KBC₇ [Amm2] was studied in r2SCAN, where its ρ_calc equals 1.88 g cm⁻³, its energy above the convex hull of competing phases equals -57 meV atom⁻¹ and its crystal binding energy relative to isolated atoms equals 6.83 eV atom⁻¹. Within r2SCAN, LiSnSb [F4̄3m] is found to have a ρ_calc of 5.68 g cm⁻³, an energy above the convex hull of competing phases of 125 meV atom⁻¹, a crystal binding energy relative to isolated atoms of 2.67 eV atom⁻¹ and a DOS at the Fermi level of 0.08 per eV per atom. CaPt [Pm3̄m] was studied in r2SCAN, where its ρ_calc equals 9.39 g cm⁻³, its energy above the convex hull of competing phases equals 50 meV atom⁻¹, its crystal binding energy relative to isolated atoms equals 4.80 eV atom⁻¹ and its DOS at the Fermi level equals 0.24 per eV per atom. Within r2SCAN, NaTl(BH₄)₂ [R3̄m] is found to have a ρ_calc of 3.22 g cm⁻³, an energy above the convex hull of competing phases of 16 meV atom⁻¹ and a crystal binding energy relative to isolated atoms of 3.07 eV atom⁻¹. Within r2SCAN, ZrGe2O6 [R3] is found to have a ρ_calc of 5.41 g cm⁻³, an energy above the convex hull of competing phases of 127 meV atom⁻¹ and a crystal binding energy relative to isolated atoms of 5.73 eV atom⁻¹. Within PBEsol, ThRu2Si2 [I4/mmm] is found to have a ρ_calc of 9.63 g cm⁻³ and a DOS at the Fermi level of 0.52 per eV per atom. Within r2SCAN, K₂ZrPd₂ [P4/nmm] is found to have a ρ_calc of 3.14 g cm⁻³, a crystal binding energy relative to isolated atoms of 3.37 eV atom⁻¹ and a DOS at the Fermi level of 0.587 per eV per atom. Within r2SCAN, Zr₂PdSb₃ [P4̄m2] is found to have a ρ_calc of 8.04 g cm⁻³, an energy above the convex hull of competing phases of 87 meV atom⁻¹, a crystal binding energy relative to isolated atoms of 4.52 eV atom⁻¹ and a DOS at the Fermi level of 0.45 per eV per atom.